Calculated properties

## gas-phase ligand-exchange reaction MoBr4 + Al(CH3)2Cl → MoBr3Cl + Al(CH3)2Br
collision-limit rate theory on r2SCAN-D4//ωB97X-D3(BJ) results
remark: not checked against measurements; no saddle was found, and the real rate may be far lower
upper bound on log10 k_HPL at 100 °C (k in cm³/molecule/s): -10.2
upper bound on log10 k_HPL at 200 °C (k in cm³/molecule/s): -9.9
upper bound on log10 k_HPL at 300 °C (k in cm³/molecule/s): -9.8
upper bound on log10 k_HPL at 400 °C (k in cm³/molecule/s): -9.7

## gas-phase ligand-exchange reaction ZrCl4 + Al(C2H5)3 → Zr(C2H5)Cl3 + Al(C2H5)2Cl
collision-limit rate theory on PW6B95-D3(BJ)//ωB97X-D3(BJ) results
remark: not checked against measurements; no saddle was found, and the real rate may be far lower
upper bound on log10 k_HPL at 100 °C (k in cm³/molecule/s): -9.7
upper bound on log10 k_HPL at 200 °C (k in cm³/molecule/s): -9.6
upper bound on log10 k_HPL at 300 °C (k in cm³/molecule/s): -9.5
upper bound on log10 k_HPL at 400 °C (k in cm³/molecule/s): -9.5

## gas-phase ligand-exchange reaction Co(CH2CHCH2)(CO)3 + Al(CH3)2Cl → CoCl(CO)3 + Al(CH2CHCH2)(CH3)2
collision-limit rate theory on PW6B95-D3(BJ)//ωB97X-D3(BJ) results
remark: not checked against measurements; no saddle was found, and the real rate may be far lower; needs a change of spin, so may be far slower
upper bound on log10(k_∞/cm³ molecule⁻¹ s⁻¹) on the triplet surface at 100 °C: -18.4
upper bound on log10(k_∞/cm³ molecule⁻¹ s⁻¹) on the triplet surface at 200 °C: -16.0
upper bound on log10(k_∞/cm³ molecule⁻¹ s⁻¹) on the triplet surface at 300 °C: -14.4
upper bound on log10(k_∞/cm³ molecule⁻¹ s⁻¹) on the triplet surface at 400 °C: -13.3

## gas-phase ligand-exchange reaction ZnCl2 + Al(CH3)3 → Zn(CH3)Cl + Al(CH3)2Cl
collision theory for hard spheres 5 Å across results
remark: not checked against measurements; no saddle was found, and the real rate may be far lower
upper bound on log10 k_HPL at 100 °C (k in cm³/molecule/s): -9.5
upper bound on log10 k_HPL at 200 °C (k in cm³/molecule/s): -9.4
upper bound on log10 k_HPL at 300 °C (k in cm³/molecule/s): -9.4
upper bound on log10 k_HPL at 400 °C (k in cm³/molecule/s): -9.4

## gas-phase reaction Si(CH3)3(NHSi(CH3)3) + Si(O)(OSiH3)2 → Si(CH3)3(NHSi(OSiH3)2(OSi(CH3)3)), second reactant: a molecular model of a silanone, which is an Si=O; surface modeled: silica
collision theory for hard spheres 5 Å across results
remark: not checked against measurements; no saddle was found, and the real rate may be far lower
upper bound on log10 k_HPL at 100 °C (k in cm³/molecule/s): -9.6
upper bound on log10 k_HPL at 200 °C (k in cm³/molecule/s): -9.5
upper bound on log10 k_HPL at 300 °C (k in cm³/molecule/s): -9.5
upper bound on log10 k_HPL at 400 °C (k in cm³/molecule/s): -9.5

## the gas-phase protolysis AlCl3 + HN(CH3)2 → Al(N(CH3)2)Cl2 + HCl
collision-limit rate theory on PW6B95-D3(BJ)//ωB97X-D3(BJ) results
remark: the same calculation in ωB97M-V missed its lab check on rates; no saddle was found, and the real rate may be far lower; the pair may be trapped as a complex
upper bound on log10 k_HPL at 100 °C (k in cm³/molecule/s): -17.7
upper bound on log10 k_HPL at 200 °C (k in cm³/molecule/s): -16.1
upper bound on log10 k_HPL at 300 °C (k in cm³/molecule/s): -15.0
upper bound on log10 k_HPL at 400 °C (k in cm³/molecule/s): -14.3

## gas-phase ligand-exchange reaction Ga(CH3)3 + AlH(CH3)2 → GaH(CH3)2 + Al(CH3)3
collision-limit rate theory on r2SCAN-D4//ωB97X-D3(BJ) results
remark: not checked against measurements; no saddle was found, and the real rate may be far lower
upper bound on log10 k_HPL at 100 °C (k in cm³/molecule/s): -9.5
upper bound on log10 k_HPL at 200 °C (k in cm³/molecule/s): -9.4
upper bound on log10 k_HPL at 300 °C (k in cm³/molecule/s): -9.4
upper bound on log10 k_HPL at 400 °C (k in cm³/molecule/s): -9.4

## insertion reaction NbF5 + SiF2 → Nb(SiF3)F4 in the gas phase
collision theory for hard spheres 5 Å across results
remark: not checked against measurements; no saddle was found, and the real rate may be far lower; may be far slower at low pressure
upper bound on log10 k_HPL at 100 °C (k in cm³/molecule/s): -9.5
upper bound on log10 k_HPL at 200 °C (k in cm³/molecule/s): -9.4
upper bound on log10 k_HPL at 300 °C (k in cm³/molecule/s): -9.4
upper bound on log10 k_HPL at 400 °C (k in cm³/molecule/s): -9.4

## gas-phase abstraction Ru(C2H5)Cp(CO)2 + Cl → Ru(C2H4)Cp(CO)2 + HCl
collision theory for hard spheres 5 Å across results
remark: not checked against measurements; no saddle was found, and the real rate may be far lower
upper bound on log10 k_HPL at 100 °C (k in cm³/molecule/s): -9.4
upper bound on log10 k_HPL at 200 °C (k in cm³/molecule/s): -9.4
upper bound on log10 k_HPL at 300 °C (k in cm³/molecule/s): -9.3
upper bound on log10 k_HPL at 400 °C (k in cm³/molecule/s): -9.3

## the gas-phase protolysis ScBr3 + N2H4 → Sc(NH2NH)Br2 + HBr
collision-limit rate theory on CCSD(T)//ωB97X-D3(BJ) results
remark: the same calculation in ωB97M-V missed its lab check on rates; no saddle was found, and the real rate may be far lower; the pair may be trapped as a complex; a second search found a slower path, over a saddle
upper bound on log10 k_HPL at 100 °C (k in cm³/molecule/s): -11.8
upper bound on log10 k_HPL at 200 °C (k in cm³/molecule/s): -11.3
upper bound on log10 k_HPL at 300 °C (k in cm³/molecule/s): -11.0
upper bound on log10 k_HPL at 400 °C (k in cm³/molecule/s): -10.7

## the gas-phase ligand exchange SnCl2 + AlH3 → SnHCl + AlH2Cl
collision theory for hard spheres 5 Å across results
remark: not checked against measurements; no saddle was found, and the real rate may be far lower; the pair may be trapped as a complex
upper bound on log10 k_HPL at 100 °C (k in cm³/molecule/s): -9.4
upper bound on log10 k_HPL at 200 °C (k in cm³/molecule/s): -9.3
upper bound on log10 k_HPL at 300 °C (k in cm³/molecule/s): -9.3
upper bound on log10 k_HPL at 400 °C (k in cm³/molecule/s): -9.2

## gas-phase reaction Al(CH3CH(CH3)O)(CH3)2 + Si(OOH)(OSiH3)3 → Al(OOSi(OSiH3)3)(CH3)2 + CH3CH(CH3)OH, second reactant: a molecular model of a hydroperoxide; surface modeled: silica
collision theory for hard spheres 5 Å across results
remark: not checked against measurements; no saddle was found, and the real rate may be far lower
upper bound on log10 k_HPL at 100 °C (k in cm³/molecule/s): -9.6
upper bound on log10 k_HPL at 200 °C (k in cm³/molecule/s): -9.5
upper bound on log10 k_HPL at 300 °C (k in cm³/molecule/s): -9.5
upper bound on log10 k_HPL at 400 °C (k in cm³/molecule/s): -9.5

## gas-phase ligand-exchange reaction CoCl2 + Al(CH3)3 → Co(CH3)Cl + Al(CH3)2Cl
collision-limit rate theory on PW6B95-D3(BJ)//ωB97X-D3(BJ) results
remark: not checked against measurements; no saddle was found, and the real rate may be far lower; the pair may be trapped as a complex
upper bound on log10 k_HPL at 100 °C (k in cm³/molecule/s): -9.5
upper bound on log10 k_HPL at 200 °C (k in cm³/molecule/s): -9.4
upper bound on log10 k_HPL at 300 °C (k in cm³/molecule/s): -9.4
upper bound on log10 k_HPL at 400 °C (k in cm³/molecule/s): -9.4

## gas-phase ligand-exchange reaction Zn(CH3)2 + AlH3 → ZnH(CH3) + AlH2(CH3)
collision-limit rate theory on ωB97M-V//ωB97X-D3(BJ) results
remark: not checked against measurements; no saddle was found, and the real rate may be far lower
upper bound on log10 k_HPL at 100 °C (k in cm³/molecule/s): -9.3
upper bound on log10 k_HPL at 200 °C (k in cm³/molecule/s): -9.3
upper bound on log10 k_HPL at 300 °C (k in cm³/molecule/s): -9.2
upper bound on log10 k_HPL at 400 °C (k in cm³/molecule/s): -9.2

## the gas-phase ligand exchange Al(CH3CH(CH3)O)(CH3)2 + AlH3 → AlH(CH3)2 + AlH2(CH3CH(CH3)O)
collision-limit rate theory on CCSD(T)//ωB97X-D3(BJ) results
remark: not checked against measurements; no saddle was found, and the real rate may be far lower; the pair may be trapped as a complex
upper bound on log10 k_HPL at 100 °C (k in cm³/molecule/s): -9.5
upper bound on log10 k_HPL at 200 °C (k in cm³/molecule/s): -9.4
upper bound on log10 k_HPL at 300 °C (k in cm³/molecule/s): -9.4
upper bound on log10 k_HPL at 400 °C (k in cm³/molecule/s): -9.3

## the gas-phase ligand exchange Al(CH3CH(CH3)O)(CH3)2 + SiH3N(CH3)2 → Al(N(CH3)2)(CH3)2 + SiH3OCH(CH3)2
collision-limit rate theory on CCSD(T)//ωB97X-D3(BJ) results
remark: not checked against measurements; no saddle was found, and the real rate may be far lower
upper bound on log10 k_HPL at 100 °C (k in cm³/molecule/s): -10.9
upper bound on log10 k_HPL at 200 °C (k in cm³/molecule/s): -10.7
upper bound on log10 k_HPL at 300 °C (k in cm³/molecule/s): -10.6
upper bound on log10 k_HPL at 400 °C (k in cm³/molecule/s): -10.4